At the PBEsol level, a (100)-oriented tetragonal Ir$_{2}$CoNi surface [I$\bar{4}$m2] (5.4 Å slab) shows an average nearest-neighbour interatomic distance of 2.507 Å, a height difference between the highest and lowest nuclei in the film of 3.503 Å and a shortest interatomic distance of 2.502 Å. At the PBEsol level, Br substituting for O in ZnAl2O4 spinel [Fd-3m] (1 in 16) shows a ΔE$_{sub}$ of 7.10 eV. According to r2SCAN, Ba3Sr3Ir3Al2Ga [Cm] has a longitudinal sound velocity v$_{l}$ (polycrystalline) of 2.534 km/s, an isotropic aggregate V$_{S}$ of 1.169 km/s and a θ$_{D}$ from elastic constants of 119.8 K. At the PBEsol level, the point defect Pd$_{\mathrm{Pt}}$ (8-fold site) in monoclinic Pt$_{2}$Te [C2/m] (substituted fraction x = 1/24) shows a ΔE$_{sub}$ of -0.17 eV. At the HSE06 level, monoclinic La$_{6}$PtSe$_{5}$ [C2/m] shows a density of electronic states g(E) within roughly 0.4 eV on either side of the Fermi level of 0.462 states/eV per atom. According to rVV10, a neutral Pt vacancy in Zr2PtS6 [P-3m1] (36-atom cell, from the pure elements) has an energy of formation of 3.74 eV. According to WC, a (10$\bar{1}$0)-oriented hexagonal Sc$_{3}$PdAl$_{3}$Si$_{2}$ surface [P$\bar{6}$2m] (22.8 Å slab) (remark: doubtful: it includes the strain energy of another functional's geometry) has a γ$_{surf}$ of 1.58 J m⁻². At the r2SCAN level, Na substituting for Hf in HfTi3Nb2N6 [P4/mmm] (1 in 4) shows a density of electronic states g(E) within roughly 0.4 eV on either side of the Fermi level of 0.384 states/eV per atom. At the r2SCAN level, a neutral Sb vacancy (4-fold site) in BaPt2Sb2 [C2/m] (40-atom cell) shows a density of electronic states g(E) within roughly 0.4 eV on either side of the Fermi level of 0.459 states/eV per atom. At the LDA level, a 2D form of tetragonal Cu$_{2}$Bi$_{2}$O$_{2}$SSe [P4mm] (3 monolayers) (remark: doubtful) shows a workfunction of 6.15 eV. At the r2SCAN level, the point defect Ga$_{\mathrm{Fe}}$ (next to 9 Fe and 3 Mn) in trigonal MnFe$_{2}$Co$_{2}$ [P3m1] (Ga doping level: 6.25%) shows a lattice constant a of 2.565 Å, a unit-cell parameter c of 21.19 Å, a mean dopant–neighbour distance over the 12 closest atoms of 2.613 Å and a ΔV$_{atom}$/V$_{atom}$ of 0.067 %. At the HSE06 level, the neutral point defect V$_{\mathrm{Rh}}$ in tetragonal Y$_{4}$Ru$_{3}$Rh [P4/mmm] (32-site supercell) shows a density of electronic states g(E) within roughly 0.4 eV on either side of the Fermi level of 0.476 states/eV per atom. At the PET-MAD-S 1.6 (machine-learned potential) level, the point defect Bi$_{\mathrm{Te}}$ in orthorhombic AuSbTe$_{2}$ [Cmmm] (substituted fraction x = 1/16) shows a ΔE$_{sub}$ of 0.18 eV. According to HSE06, a (110)-oriented cubic MnRuCoGa surface [F$\bar{4}$3m] (4.1 Å slab) (remark: doubtful: it includes the strain energy of another functional's geometry) has a γ$_{surf}$ of 1.22 J m⁻². According to r²SCAN+D3(BJ), a (10$\bar{1}$1)-oriented rhombohedral Cu$_{7}$Al$_{6}$ surface [R$\bar{3}$m] (4.1 Å slab) has a density of electronic states g(E) within roughly 0.2 eV on either side of the Fermi level of 0.448 states/eV per atom. According to HSE06, the (110) surface of Y5Pd4Ga [P4/mmm] (4.9 Å film) has a theoretical band gap of 0.00 eV. According to r2SCAN, orthorhombic GeGa$_{2}$O$_{4}$ [Ama2] has a lattice constant a of 8.285 Å, a cell parameter along the b axis of 9.780 Å and a unit-cell parameter c of 5.077 Å. At the SevenNet-l3i5 (machine-learned potential) level, tetragonal Ru$_{2}$CoAl$_{3}$ [P4/mmm] shows a formation energy of -0.67 eV atom⁻¹. According to PBEsol, a neutral Zr-on-Hf antisite in Hf3Zr3NiSb2 [P31m] (27-atom cell) has a density of electronic states g(E) within roughly 0.4 eV on either side of the Fermi level of 0.730 states/eV per atom. According to mTASK, a slab model of the (110) surface of BeGeN$_{2}$ (~7 Å thick, indexed on the ordered crystal's axes, outermost Be replaced by Ca) (remark: doubtful) has a theoretical minimum direct band gap of 1.922 eV. At the LDA level, orthorhombic U$_{2}$TlSe$_{6}$ [Immm] shows a theoretical band gap of 0.00 eV. According to MACE-MPA-0 (machine-learned potential), Bi substituting for As (site 1 of 3) in Ca2MnNi3As4 [C222] (1 in 12) has a ΔE$_{sub}$ of 1.51 eV. According to MACE-MPA-0 (machine-learned potential), a neutral S vacancy (next to 2 Hf and 1 V) in HfVS2Se2 [Cm] (36-atom cell, from the pure elements) (remark: doubtful: it includes the strain energy of another functional's geometry) has an energy of formation of 2.09 eV. According to r2SCAN, a (001)-oriented cubic Hf$_{4}$AuS$_{8}$ surface [F$\bar{4}$3m] (15.6 Å slab) has a density of electronic states g(E) within roughly 0.2 eV on either side of the Fermi level of 0.298 states/eV per atom.